Calculated properties

Within HSE06 on r²SCAN geometries, a Ga atom (neighbours O at 1.84, 1.85, 1.85 and 1.91 Å; nearest metal Ga at 2.91 Å; 6.9 Å from the defect) at an O vacancy holding one H (charge 0; as H on metal; the missing O was bonded to 3 Ga; nearest metals Ga at 1.8 Å, Ga at 1.8 Å, Ga at 1.9 Å, Ga at 3.1 Å and Ga at 3.7 Å) in amorphous Ga2O3 (remark: a learned potential made the glass; this form is never the stable one in HSE06) is found to have a N_s↑ − N_s↓ in the atom's PAW sphere of 0.003 electrons, a p-projected spin density integrated over the atomic PAW sphere of 0.003 electrons and an on-site d spin population (PAW sphere) of 0.001 electrons.
The reaction Hthd → thd* + H* (by O-H scission, opening one of the surface's Si-O bonds; Hthd = 2,2,6,6-tetramethyl-3,5-heptanedione (enol)) on amorphous SiO2 with 4.1 OH per nm² (1.45 nm² cell) was studied in rev-vdW-DF2//r²SCAN+rVV10 (remark: not checked against measurements; one patch of a glass that a learned potential made; the slab has a lower form), where its reaction energy to the adsorbed products relative to the separated reactants (annealed surface) equals -0.41 eV.
An O atom (bonded to 2 In, 1 Ga and 1 Zn at 1.86 to 2.50 Å) in amorphous In-Ga-Zn-O (In:Ga:Zn = 2:1:1) (quenched sample no. 7, free of defects) was studied in HSE06 on r²SCAN geometries (remark: such values missed their lab check; a learned potential made the glass; the sign means little, as η is near 1), where its C_Q (e²qQ/h) of ¹⁷O equals -3.39 MHz.
Within r²SCAN+rVV10 in VASP, Al(NMe2)3 adsorbed on Si(100)-(2×1), with one OH and one H on each dimer, and every OH on the same side of the row (associative (non-dissociative) adsorption at 0.85 nm⁻²) (remark: not checked against measurements; counts from the monomer, though the vapour can be largely dimers; at best metastable, as a reacted form is lower in r2SCAN+rVV10) is found to have an adsorption energy, negative when adsorption is favourable of -1.58 eV.
Within DFT (r2SCAN), layered hexagonal AlN with Ge donors on 12.5% of the cation sublattice and compensating metal-site vacancies on 4.17% of it, flat layers imposed (0 GPa, Al40Ge6N48 quasirandom supercell, single configuration) (remark: not checked against measurements) is found to have an energy relative to the wurtzite phase of 236.8 meV per formula unit.
An O-site vacancy in o-HfO2 (space group Pca2_1) (charge -1, spin 1/2, on the O site with 4 Hf at a mean 2.18 Å, about C1 symmetry, nucleus: Hf with 6 O at 2.04 to 2.23 Å, 3.38 Å from the atom with the most spin) was studied in r²SCAN on HSE06 geometries (remark: the electron may be partly the host's own), where its spin density integrated over the atom's Voronoi cell equals 0.131 electrons.
AlF3 on the Al/Ir-terminated (110) surface of IrAl was studied in detailed balance with unit sticking on r²SCAN+rVV10//rev-vdW-DF2 (remark: the same calculation in rev-vdW-DF2 missed its lab check on binding energies), where its log10 k_des (s⁻¹) at 200 °C equals -8.6, its log10 k_des (s⁻¹) at 300 °C equals -4.2 and its log10 k_des (s⁻¹) at 400 °C equals -1.1.
Within DFT (r2SCAN), the complex formed by a C dopant on a Si site and interstitial H in β-Si3N4 (charge state +1, C1 symmetry) is found to have a H-N bond distance at the defect site of 1.005 Å, a H···N distance from the defect H atom to the nearest acceptor it points toward of 2.077 Å, a mean C–N distance (defect C to 3 N neighbours) of 1.396 Å and a net μ_spin of 0 Bohr magnetons.
Within DFT-PBEsol, substitutional Ti at the Rh site of the Σ5 (310)[001] symmetric tilt grain boundary in CsCl-type RhAl (1 solute atom per 0.84 nm²) (remark: not checked against measurements) is found to have a ΔW_sep per solute atom (Rice-Wang), solute at the most stable site of either fracture surface, negative for embrittlement of -0.24 eV.
Within B2GP-PLYP-D3(BJ)//ωB97X-D3(BJ), the gas-phase dissociative ionization e⁻ + CF3C≡CH → CF2CCH + F⁺ + 2 e⁻ (parent molecule: 3,3,3-trifluoropropyne) (remark: this method's mean absolute error is over its lab check's limit) is found to have a reaction threshold energy from thermochemistry at 0 K of 22.30 eV.
RuO4 adsorbed on monolayer WSe2 (freestanding) (associative (non-dissociative) adsorption at 0.66 nm⁻²) was studied in r²SCAN+rVV10 (remark: the gap nearly closes, so it's sensitive to the cell and method), where its net Bader charge of the adsorbate equals -0.19 e and its adsorption-induced change in vacuum level, ΔE_vac equals 0.26 eV.
Within r²SCAN+rVV10, polar o-ZrO2 co-doped on the cation sublattice with In (6.25%) and Nb (6.25%) (0 GPa, Zr28In2Nb2O64 quasirandom supercell, single configuration) (remark: not checked against measurements) is found to have a calculated VBM–CBM gap (counting any defect levels) of 3.6 eV.
the reaction in which aqueous peracetic acid oxidizes the silicon–hydrogen bond of the Si(SiH3)(SnH3)(OH)-H cluster model for SiGeSn (stepwise oxidation mechanism, 3 additional explicit waters, etchant concentration 1 mol/L) was studied in r²SCAN-D4/SMD//B3LYP-D4 (remark: this method missed its lab check; the change with temperature is unreliable), where its common logarithm of the transition-state theory (TST) rate per bond per second in 1 molar etchant at 80 °C equals 2.8.
gaseous AsHEt⁻ (singlet, anion of: ethylhydridoarsenic) was studied in ωB97X-D3(BJ), where its center–ligand internuclear distance R(As–H) equals 1.538 Å, its center–ligand internuclear distance R(As–C) equals 2.004 Å and its angle between the As–C and As–H bonds equals 94 degrees.
Within r²SCAN+rVV10, the removal of one surface atom as Cu(g) on Br-adsorbed Cu(111) (θ = 1.5 Br/nm², initially adsorbate-free surface) (simulation cell with a 0.66 nm² cross-section parallel to the surface) (remark: not checked against measurements; an upper bound) is found to have a minimum removal energy over the sites sampled, any ligands coming from the surface of 4.84 eV.
Within DD-RSH-CAM, a Si dopant on an As site in ZB InAs (remark: this method missed its lab check) is found to have a most positive stable charge state of 0.00 e and a lower end of the stable charge-state range of -1 e.
Within r²SCAN + T-matrix and Boltzmann transport, a Na dopant on a B site in c-BN (defect density 1e20 cm-3, +1 charge state, 3 unpaired spins, electron-phonon scattering not included) (remark: this method missed its lab check on dopants that give free carriers; the defect's scattering is probably a little low; leaves out scattering by the defect's spin or reorientation) is found to have a mean phonon scattering rate at 3 THz due solely to defect-induced IFC changes of 1.8 ns⁻¹, a mean phonon scattering rate at 4 THz due solely to defect-induced IFC changes of 8.2 ns⁻¹, a mean phonon scattering rate at 6 THz due solely to defect-induced IFC changes of 380 ns⁻¹, a mean phonon scattering rate at 8 THz due solely to defect-induced IFC changes of 250 ns⁻¹, a mean phonon scattering rate at 12 THz due solely to defect-induced IFC changes of 88 ns⁻¹ and a mean phonon scattering rate at 16 THz due solely to defect-induced IFC changes of 130 ns⁻¹.
B substituting for Si at the coincidence interface of tetragonal WSi2(110) with Ta-terminated WC-type TaN(0001) (one solute atom per 0.71 nm², matched at 4:9 surface cells, rotated by 0.2°, TaN strained by 3.1% and 2.3%) was studied in DFT (r2SCAN) (remark: this method missed its lab check; an idealized interface, with no sites tried inside the TaN; the host has moments that may be an artifact; the conductor would break within itself first), where its effect of solute on work of separation, per solute atom, Rice-Wang (positive = cohesion-enhancing, negative = embrittling), TaN-side fracture surface carrying the solute equals 0.33 eV and its change in interfacial work of separation ΔW_sep per area, solute on the TaN side after fracture equals 0.07 J m-2.
adsorbed W(CO)6 on bare Ru(0001) (associative (non-dissociative) adsorption at 0.99 nm⁻²) was studied in r²SCAN+rVV10 (remark: at best metastable, as a reacted form is lower in r2SCAN+rVV10), where its net Bader charge of the adsorbate equals -1.33 e and its adsorbate-induced work function change equals 0.15 eV.
gaseous AlFI⁺ (singlet, cation of: fluoroiodoaluminium) was studied in ωB97X-D3(BJ), where its zero-point energy correction equals 0.103 eV.
An O atom (bonded to 4 Al at 1.77 to 2.22 Å; 5.4 Å into the amorphous Al2O3 from the electrode's outer plane) in a stack of amorphous Al2O3 between W(110) electrodes with 6.2 more O per nm² was studied in r²SCAN ΔSCF (remark: atoms' shifts narrowly missed their lab check; one small model of the interface; the stack has a lower, rebuilt form; the oxide's binding energies are probably too high), where its O 1s CEBE (zero at E_F, scale calibrated to one measured line) equals 531.97 eV.
Ti5CuSb3 (space group P6_3/mcm) (at the r2SCAN equilibrium geometry) was studied in DFT (r2SCAN), where its ⟨v_F⟩ equals 3.08 ×10⁵ m/s.
the gas-phase ligand exchange MoO2Cl2 + Al(N(CH3)2)3 → MoO2(N(CH3)2)Cl + Al(N(CH3)2)2Cl was studied in PW6B95-D3(BJ)//ωB97X-D3(BJ) (remark: not checked against measurements), where its enthalpy of reaction at 298 K equals -71.6 kJ/mol.
Within r²SCAN+rVV10, the reaction Hf-O + H2O → Hf-OH + H-O of one molecule with one Hf-O bond in non-crystalline Hf2Si2O5N2 (attack at the Hf of one HfO6 unit, 1.96 Å bond picked for low final-state energy, leaving O shared by 2 Hf with a bridging angle of 147°) (remark: a learned potential made the glass; other bonds change too; the attacked bond doesn't fully break) is found to have a ΔZPE‡ relative to the separated gas molecule and glass host of 0.00 eV and a change in zero-point energy on reaction (from the free molecule and the empty glass) of 0.09 eV.